Calculated properties

When Fm-3m YH2(111) on P42/mnm FeF2(110) is calculated with r2SCAN+rVV10, the shortest distance across is 2.17 Å and the interface dipole is -1.19 eV. When Im-3m Ir3Ge7(100) on Fm-3m MgO(100) is calculated with r2SCAN+rVV10, the shortest distance across is 2.23 Å and the interface dipole is 1.93 eV.